Ge(100)-2×1 fully covered by Cl-Ge-Ge-Cl dimers, one impact of a neutral 25 eV Ar atom, incident along the normal, aimed at a point 0.1 Å from the highest Ge atom, on a line that passes 0.70 Å from Cl 2.0 Å above the top and 0.10 Å from Ge at the top, slab at 0 K, depths below the host's highest atom, negative above it / r²SCAN molecular dynamics (remark: one trajectory, not a mean) / slab KE at t = 293.6 fs 7.17 eV / slab KE at t = 461.6 fs 6.89 eV
amorphous SiO2 with fluorine, reconstructed, one impact of a neutral 25 eV Xe atom, incident along the normal, on a line that passes 0.56 Å from F 1.4 Å below the top and 0.92 Å from Si 2.3 Å below the top, slab at 0 K, depths below the host's highest atom, negative above it / r²SCAN molecular dynamics (remark: the total energy wasn't well conserved; one trajectory, not a mean; a learned potential made the glass) / slab KE at t = 85 fs 7.62 eV / slab KE at t = 191.8 fs 6.80 eV / slab KE at t = 317.8 fs 5.00 eV / slab KE at t = 473.8 fs 3.60 eV / slab KE at t = 590.8 fs 2.40 eV / slab KE at t = 632.8 fs 2.27 eV
β-Si3N4(0001), bare and reconstructed, one impact of a neutral 35 eV Ar atom, incident along the normal, on a line that passes 1.78 Å from N 0.8 Å below the top and 0.46 Å from Si 1.9 Å below the top, slab at 0 K, depths below the host's highest atom, negative above it / r²SCAN molecular dynamics (remark: one trajectory, not a mean) / slab KE at t = 172.6 fs 8.41 eV / slab KE at t = 213.4 fs 8.46 eV
hydroxylated monoclinic HfO2(-111), with 2.3 terminal OH, 2.3 bridging OH and 2.3 H2O per nm², one impact of a neutral 50 eV Ar atom, incident along the normal, on a line that passes 1.16 Å from H 0.2 Å above the top and 1.18 Å from O 0.3 Å below the top, slab at 0 K, depths below the host's highest atom, negative above it / r²SCAN molecular dynamics (remark: the total energy wasn't well conserved; one trajectory, not a mean) / slab KE at t = 0.8 fs 0.00 eV / slab KE at t = 5 fs 0.00 eV / slab KE at t = 9.2 fs 0.03 eV / slab KE at t = 13.4 fs 0.80 eV / slab KE at t = 17.8 fs 4.75 eV / slab KE at t = 22.7 fs 9.98 eV
GaN(0001) with an Cl to top-Ga ratio of 3:4, one impact of a neutral 35 eV Ar atom, incident along the normal, on a line that passes 1.42 Å from Cl 1.8 Å above the top and 0.16 Å from Ga 0.1 Å below the top, slab at 0 K, depths below the host's highest atom, negative above it / r²SCAN molecular dynamics (remark: the total energy wasn't well conserved; one trajectory, not a mean) / slab KE at t = 34.6 fs 8.63 eV / slab KE at t = 39.3 fs 9.78 eV / slab KE at t = 58.1 fs 16.25 eV / slab KE at t = 108.5 fs 8.49 eV / slab KE at t = 147.5 fs 11.34 eV / slab KE at t = 172.2 fs 11.77 eV
pristine Ru(0001), one impact of a neutral 50 eV Ar atom, incident along the normal, on a line that passes 1.49 Å from Ru at the top and 1.54 Å from Ru at the top, slab at 0 K, depths below the host's highest atom, negative above it / r²SCAN molecular dynamics (remark: one trajectory, not a mean) / slab KE at t = 29 fs 10.08 eV / slab KE at t = 86 fs 17.35 eV / slab KE at t = 155.6 fs 13.68 eV / slab KE at t = 220.6 fs 14.26 eV / slab KE at t = 261.3 fs 15.40 eV / slab KE at t = 303.7 fs 14.01 eV
Si0.5Ge0.5(100)-(2×1), with one Cl on each dimer atom, one impact of a neutral 25 eV Ne atom, incident along the normal, aimed at a point 0.1 Å from the highest Si atom, on a line that passes 0.64 Å from Cl 1.9 Å above the top and 0.10 Å from Si at the top, slab at 0 K, depths below the host's highest atom, negative above it / r²SCAN molecular dynamics (remark: one trajectory, not a mean) / slab KE at t = 163.3 fs 6.21 eV / slab KE at t = 499.3 fs 5.42 eV